DFT results

We ran DFT-r2SCAN on the Σ9(221)[11̄0] STGB in CsCl-type RuAl with Ni substituted for Ru (1.25 solute atoms per nm²) (remark: not checked against measurements; the solute's site lies off the boundary plane) and found that its segregation energy relative to the equivalent site in bulk RuAl (negative if bound), most stable site is 0.01 eV.